With r2SCAN+SOC, we obtain for the theta-TaN(11-20) surface [#187] (4.4 Å thick) an electron work function of 4.27 eV. As measured, TaN (phase not stated) has a work function of 4.3 eV (film, approximate, gate metal).
With PBE, we obtain for the trigonal Ge3C(11-20) surface [#156] (5.4 Å thick) an electron work function of 4.57 eV.
With PBEsol, we obtain for the tetragonal Pd2LaGe2(100) surface [#139] (8.7 Å thick) an electron work function of 4.02 eV.
Calculations on the (10-11) surface of hcp Rh [P63/mmc] (6.2 Å film) with RPBE yield an electron work function of 4.94 eV. When Rh (fcc, Fm-3m) is measured, the work function is 4.8 eV (photoelectric).
With LDA, we obtain for the anti-CdI2-type Ti2O(10-10) surface [#164] (12.9 Å thick) an electron work function of 3.38 eV.
With r2SCAN+SOC, we obtain for the hexagonal Al2La2I(11-20) surface [#194] (4.4 Å thick) an electron work function of 3.24 eV.
With PBE, we obtain for the orthorhombic InAuPdPt(110) surface [#25] (9.5 Å thick) an electron work function of 4.82 eV.
Calculations on the (100) surface of SrCu2O3 [Pmmn] (5.9 Å film) with AM05 yield an electron work function of 3.84 eV.